Computed values

When the (110) face of zinc-blende ZnTe (ZnTe-terminated, with ZnTe beneath) is calculated with r2SCAN+rVV10, the isotropic surface stress f (tensile positive) is 0.3 N/m.

When the (100) face of CsSbClF3 (I-42m) (terminated by a half layer of F, with a half layer of F and Sb2Cl beneath) is calculated with r2SCAN, the isotropic surface stress f (tensile positive) is 0.1 N/m.

We ran r2SCAN on the (001) face of ScPtAl (Pnma) (Sc-terminated, with Pt beneath) and found that its isotropic surface stress f (tensile positive) is 1.3 N/m.

We ran r2SCAN on the (101) face of In2IrO6 (P42/mnm) (InO-terminated, with O beneath) and found that its isotropic surface stress f (tensile positive) is 0.0 N/m.

When the (10-1) surface of Gd3CI3 (P21/m) (ending in 2 I over Gd) is calculated with r2SCAN+rVV10, the isotropic surface stress f (tensile positive) is -0.1 N/m.

We ran r2SCAN on the (10-11) face of Sc2ZrO (P63/mmc) (terminated by a half layer of O, with Zr beneath) and found that its isotropic surface stress f (tensile positive) is 0.8 N/m.

When the (101) face of RbAuO (I4/mmm) (terminated by a half layer of Rb, with O beneath) is calculated with r2SCAN, the isotropic surface stress f (tensile positive) is 0.2 N/m.

We ran r2SCAN on the (100) face of SrCaSn (Pnma) (Sr-terminated, with Ca beneath) and found that its isotropic surface stress f (tensile positive) is 0.6 N/m.

We ran r2SCAN on the (110) face of LiRhIn2 (Fm-3m) (LiRhIn2-terminated, with LiRhIn2 beneath) and found that its isotropic surface stress f (tensile positive) is 1.6 N/m.

We ran r2SCAN on the (010) face of DyCd3 (Cmcm) (terminated by 2 Cd, with Dy beneath) and found that its isotropic surface stress f (tensile positive) is 0.7 N/m.

We ran r2SCAN on the (110) face of Heusler LuNi2Sn (Fm-3m) (LuNi2Sn-terminated, with LuNi2Sn beneath) and found that its isotropic surface stress f (tensile positive) is 3.0 N/m.

We ran r2SCAN on the (0001) face of BaAlGe (P-6m2) (terminated by a half layer of Ba, with AlGe beneath) and found that its isotropic surface stress f (tensile positive) is 0.7 N/m.

When the (001) face of tri-α-PbO2-type zinc tantalate (terminated by 2 O, with O beneath) is calculated with r2SCAN, the isotropic surface stress f (tensile positive) is -1.8 N/m.

We ran r2SCAN on the (10-10) face of CrSi2-type niobium digermanide (terminated by a half layer of Nb, with 2 Ge beneath) and found that its isotropic surface stress f (tensile positive) is 0.8 N/m.

We ran r2SCAN on the (101) face of SrHg2 (Imma) (terminated by 2 Hg, with Sr beneath) and found that its isotropic surface stress f (tensile positive) is -0.3 N/m.

When the (0001) face of PbNiF6 (R-3) (terminated by a half layer of Ni, with 3 F beneath) is calculated with r2SCAN+U, the isotropic surface stress f (tensile positive) is 0.6 N/m.

When the (001) face of europium(II) borohydride (Eu(BH4)2) (Pbcn) (H-terminated, with H beneath) is calculated with r2SCAN, the isotropic surface stress f (tensile positive) is 0.3 N/m.

When the (112) face of diplatinum silicide (Pt2Si) (I4/mmm) (Pt2Si-terminated, with Pt2Si beneath) is calculated with r2SCAN, the isotropic surface stress f (tensile positive) is 1.2 N/m.

We ran r2SCAN+rVV10 on the (010) surface of Ge2SeS (Pmc21) (ending in Ge over S) and found that its isotropic surface stress f (tensile positive) is 0.4 N/m.

We ran r2SCAN on the (101) face of CuBe2GaSe4 (I-42m) (terminated by a half layer of Cu, with Se beneath) and found that its isotropic surface stress f (tensile positive) is -0.1 N/m.

When the (111) surface of Ce3AlC (Pm-3m) (ending in half a plane of C over Ce3Al) is calculated with r2SCAN, the isotropic surface stress f (tensile positive) is 0.7 N/m.

When the (100) face of zinc diphosphide (ZnP2) (Pna21) (Zn-terminated, with P beneath) is calculated with r2SCAN, the isotropic surface stress f (tensile positive) is -0.2 N/m.

We ran r2SCAN on the (001) face of silver metasilicate (Ag2SiO3) (P212121) (Ag-terminated, with O beneath) and found that its isotropic surface stress f (tensile positive) is 0.1 N/m.

We ran r2SCAN+rVV10 on the (10-1) face of Sr3Ga2As4 (C2/c) (Ga-terminated, with As beneath) and found that its isotropic surface stress f (tensile positive) is 0.3 N/m.

When the (101) face of ZrSeS2 (P21/m) (S-terminated, with ZrS, Se and S beneath) is calculated with r2SCAN+rVV10, the isotropic surface stress f (tensile positive) is 0.3 N/m.

We ran r2SCAN on the (10-10) surface of hexagonal ZrO (P-62m) (ending in O over Zr) and found that its isotropic surface stress f (tensile positive) is -1.1 N/m.

We ran r2SCAN on the (100) face of GaCrNbO6 (P42nm) (terminated by 3 O, with GaCrNb beneath) and found that its isotropic surface stress f (tensile positive) is 0.8 N/m.

We ran r2SCAN on the (110) face of Th3In5 (Cmcm) (In-terminated, with Th beneath) and found that its isotropic surface stress f (tensile positive) is 0.5 N/m.

We ran r2SCAN+rVV10 on the (10-1) surface of Ge5Te6 (C2/m) (ending in Ge5Te6 over Ge5Te6) and found that its isotropic surface stress f (tensile positive) is 0.5 N/m.

We ran r2SCAN on the (001) surface of ScB2C2 (Pbam) (ending in half a plane of Sc over B2C2) and found that its isotropic surface stress f (tensile positive) is 0.8 N/m.

When the (20-1) face of InGeS3 (C2/m) (S-terminated, with InS beneath) is calculated with r2SCAN+rVV10, the isotropic surface stress f (tensile positive) is 0.0 N/m.

We ran r2SCAN+rVV10 on the (010) surface of HgCdS2 (Pna21) (ending in HgCdS2 over HgCdS2) and found that its isotropic surface stress f (tensile positive) is 0.2 N/m.